## one H sitting in an O vacancy of amorphous In-W oxide having In:W = 5:1
HISS results
remark: a learned potential made the glass; not checked against measurements; only 6 of 12 sites gave a value
SD over sites of the vacancy-filling reaction energy per H atom, H₂ gas as source, charge +2 before and +1 after filling, E_F = E_CBM: 0.33 eV